When the V_As^0 defect in monoclinic Sb2AsS2 (C2/m) (30-atom cell, from the pure elements) is calculated with MACE-MPA-0 (machine-learned potential), the E_f is 0.94 eV.

When the C_i^0 defect in monoclinic Nb5C2N3 (Cm) (30-atom cell, from the pure elements) is calculated with PET-OMat-S (machine-learned potential), the E_f is 2.95 eV.

We ran MACE-MPA-0 (machine-learned potential) on the V_N^0 defect (next to 3 Ga and 1 In) in orthorhombic ordered In0.25Ga0.75N (Amm2) (under -0.5% of biaxial strain in the (010) plane ({110} on the underlying cubic axes), 32-atom cell, from the pure elements) and found that its E_f is 2.22 eV.

We ran SevenNet-l3i5 (machine-learned potential) on the V_N^0 defect (site 2 of 2) in delta-MoN (P6_3mc) (32-atom cell, N-rich) and found that its E_f is 1.90 eV.

When the V_F^0 defect in perovskite KMgF3 (40-atom cell, from the pure elements) is calculated with SevenNet-0+D3(BJ) (machine-learned potential), the E_f is 5.12 eV.

We ran GGA-PBEsol on the O_i^0 defect in cubic BaSrNb2O6 (Fm-3m) (30-atom cell, from the pure elements) and found that its E_f is -1.80 eV.

When the B_i^0 defect in hexagonal LiHg3 (P6_3/mmc) (under +1.2% of biaxial strain in the (0001) plane, 24-atom cell, Hg-rich) is calculated with PBE+D3 (remark: doubtful: it includes the strain energy of another functional's geometry), the E_f is 2.85 eV.

We ran SevenNet-l3i5 (machine-learned potential) on the V_Cd^0 defect in rhombohedral CdHgSSe (R3m) (28-atom cell, from the pure elements) and found that its E_f is 2.53 eV.

When the Si_i^0 defect in monoclinic ordered Sn0.25Si0.25Ge0.5 (Pm) (24-atom cell, from the pure elements) is calculated with GGA-PBEsol (remark: doubtful: it includes the strain energy of another functional's geometry), the E_f is 2.50 eV.

We ran MACE-MPA-0+D3(BJ) (machine-learned potential) on the V_W^0 defect in 2H-WS2 (P6_3/mmc) (under +2.4% of biaxial strain in the (0001) plane, 24-atom cell, W-rich) and found that its E_f is 4.65 eV.

When a neutral Se vacancy in Ga4SeS3 (P3m1) (under -2.4% of biaxial strain in the (0001) plane, 32-atom cell, from the pure elements) is calculated with DFT-LDA (remark: doubtful: it includes the strain energy of another functional's geometry), the E_f is 2.26 eV.

We ran GGA-PBEsol on the V_Te^0 defect in rhombohedral ordered HgSe0.5Te0.5 (R3m) (28-atom cell, from the pure elements) and found that its E_f is 1.40 eV.

We ran GGA-PBEsol on the V_Ta^0 defect in AlB2-type TaB2 (24-atom cell, B-rich) (remark: doubtful) and found that its E_f is -0.94 eV.

When the V_In^0 defect (site 1 of 3) in monoclinic In3GaAl2N6 (Cm) (36-atom cell, from the pure elements) is calculated with MACE-MPA-0 (machine-learned potential), the E_f is 5.17 eV.

We ran SevenNet-0+D3(BJ) (machine-learned potential) on a neutral C vacancy (6-fold site) in rhombohedral Al4C3 (R-3m) (49-atom cell, C-rich) and found that its E_f is 2.17 eV.

When the V_Ge^0 defect in tetragonal CaRu2Ge2 (I4/mmm) (25-atom cell, from the pure elements) is calculated with optB86b-vdW (remark: doubtful: it includes the strain energy of another functional's geometry), the E_f is 3.76 eV.

When the Y_i^0 defect in monoclinic YNbO4 (P2_1) (24-atom cell, from the pure elements) is calculated with DFT-LDA (remark: doubtful: it includes the strain energy of another functional's geometry), the E_f is 0.84 eV.

We ran PET-OMat-S+D3(BJ) (machine-learned potential) on the V_N^0 defect (site 2 of 8) in monoclinic ordered Si0.5Ge2.5N4 (Cc) (28-atom cell, from the pure elements) and found that its E_f is 3.53 eV.

We ran DFT-LDA on the S_Sn^0 defect in trigonal TiSnS4 (P-3m1) (under -1.2% of biaxial strain in the (0001) plane, 24-atom cell, from the pure elements) (remark: doubtful: it includes the strain energy of another functional's geometry) and found that its E_f is 1.88 eV.

We ran revPBE+D3(BJ) on a neutral O interstitial in HgO (P3221) (under -0.75% of biaxial strain in the (0001) plane, 24-atom cell, Hg-rich) (remark: doubtful: it includes the strain energy of another functional's geometry) and found that its E_f is 2.02 eV.

When the V_O^0 defect (site 4 of 5) in monoclinic Cd2SiMoO7 (Cm) (33-atom cell, from the pure elements) is calculated with GGA-PBE (remark: doubtful: it includes the strain energy of another functional's geometry), the E_f is 5.15 eV.

We ran MACE-MPA-0 (machine-learned potential) on the Te_S^0 defect in a sheet of MoSTe (36-atom cell, from the pure elements) and found that its E_f is 0.69 eV.

When the Si_Ge^0 defect (site 1 of 3) in triclinic SiGe3N4O2 (P1) (30-atom cell, from the pure elements) is calculated with GGA-PBEsol, the E_f is -2.62 eV.

When a neutral N-on-C antisite in Nb2CN (P3m1) (36-atom cell, from the pure elements) is calculated with PET-OMAD-S (machine-learned potential) (remark: doubtful: it relaxed to a cell whose proportions differ from the given one's by over 8%), the E_f is -1.84 eV.